Compound & Space group & Case & Theory & Remark & Result \\
\hline
Ta$_2$Br & C2/m & - & GGA-PBEsol & - & lowest zone-center optical phonon frequency (negative if imaginary) -44.52 cm^-1 \\
Al$_2$NbSbO$_8$ & Cm & - & MACE-MPA-0 (machine-learned potential) & - & lowest zone-center optical phonon frequency (negative if imaginary) 109.8 cm^-1 \\
TiFe$_3$N & Pm$\bar{3}$m & - & MACE-MPA-0 (machine-learned potential) & - & lowest zone-center optical phonon frequency (negative if imaginary) 89.47 cm^-1 \\
InCu$_3$O$_2$ & R$\bar{3}$m & (0001)-plane biaxial strain: +3.6%, cell clamped out of plane & PW91 & - & lowest zone-center optical phonon frequency (negative if imaginary) 40.15 cm^-1 \\
Pt$_2$CuAl & P4/mmm & uniaxially strained by +1.2% along [001] & EAM (force field) & doubtful: it relaxed to a cell whose proportions differ from the given one's by over 8% & lowest zone-center optical phonon frequency (negative if imaginary) 100.4 cm^-1 \\
Pb$_3$Si$_2$C$_3$ & Pm & - & PET-MAD-S 1.6 (machine-learned potential) & - & lowest zone-center optical phonon frequency (negative if imaginary) 37.32 cm^-1 \\
ordered Cd$_{0.5}$Zn$_{0.5}$S$_{0.5}$Se$_{0.5}$ & P3m1 & -1.2% (0001) biaxial strain & GGA-PBE & - & lowest zone-center optical phonon frequency (negative if imaginary) 46.22 cm^-1 \\
SnI2 & - & sheet & LDA & - & lowest zone-center optical phonon frequency (negative if imaginary) 76.90 cm^-1 \\
ordered Hf$_{0.5}$Zr$_{0.5}$GeO$_4$ & P$\bar{4}$m2 & - & GGA-PBEsol & - & lowest zone-center optical phonon frequency (negative if imaginary) 57.20 cm^-1; one-third of the trace of the high-frequency dielectric tensor 4.320; polarization-averaged long-wavelength refractive index 2.079; n$_e$ − n$_o$ 0.017 \\
NbW & Cmmm & +0.75% uniaxial strain along [010] & optB88-vdW & - & lowest zone-center optical phonon frequency (negative if imaginary) 164.3 cm^-1 \\
SiO$_2$ & P3$_1$21 & - & SevenNet-l3i5+D3(BJ) (machine-learned potential) & - & lowest zone-center optical phonon frequency (negative if imaginary) 128.1 cm^-1 \\
PtCoSi & F$\bar{4}$3m & - & PET-OMat-S (machine-learned potential) & - & lowest zone-center optical phonon frequency (negative if imaginary) 214.2 cm^-1 \\
graphite (C) & P63/mmc & - & LDA & - & lowest zone-center optical phonon frequency (negative if imaginary) 45.63 cm^-1 \\
InLiO & P4/mmm & - & r²SCAN & - & lowest zone-center optical phonon frequency (negative if imaginary) 90.99 cm^-1 \\
ordered Hf$_{0.5}$Zr$_{0.5}$O$_2$ & Cmmm & (001)-plane biaxial strain: +1.5%, cell clamped out of plane & GGA-PBE & - & lowest zone-center optical phonon frequency (negative if imaginary) 103.0 cm^-1; one-third of the trace of the high-frequency dielectric tensor 4.861; polarization-averaged long-wavelength refractive index 2.205 \\
TiPtSiP & P4/nmm & - & MACE-MPA-0 (machine-learned potential) & - & lowest zone-center optical phonon frequency (negative if imaginary) -80.91 cm^-1 \\
WC-type VC & - & +1% (0001) biaxial strain & GGA-PBEsol & - & lowest zone-center optical phonon frequency (negative if imaginary) 515.5 cm^-1 \\
ordered Al$_{0.75}$In$_{0.25}$P & P$\bar{4}$3m & uniaxially strained by +1% along [001] & PBE+D3(BJ) & - & lowest zone-center optical phonon frequency (negative if imaginary) 90.31 cm^-1 \\
SrPbS$_3$ & R3m & - & PET-MAD-S 1.6 (machine-learned potential) & - & lowest zone-center optical phonon frequency (negative if imaginary) -384.1 cm^-1 \\
PdCo$_2$Pt$_3$Ni$_2$ & P4mm & - & MACE-MPA-0 (machine-learned potential) & - & lowest zone-center optical phonon frequency (negative if imaginary) 55.73 cm^-1 \\
ordered Cs$_{0.5}$K$_{0.5}$Br$_{0.5}$I$_{0.5}$ & P4mm & +2% (100) biaxial strain & GGA-PBEsol & - & lowest zone-center optical phonon frequency (negative if imaginary) 24.12 cm^-1; one-third of the trace of the high-frequency dielectric tensor 2.683; polarization-averaged long-wavelength refractive index 1.638 \\
ScCu$_2$InO$_4$ & P$\bar{3}$m1 & - & GGA-PBE & - & lowest zone-center optical phonon frequency (negative if imaginary) 43.68 cm^-1 \\
Co$_3$Cu & Cmmm & - & EAM (force field) & - & lowest zone-center optical phonon frequency (negative if imaginary) 124.1 cm^-1 \\
NaBiS2 & P4/mmm & - & PET-OMat-S (machine-learned potential) & - & lowest zone-center optical phonon frequency (negative if imaginary) -189.9 cm^-1 \\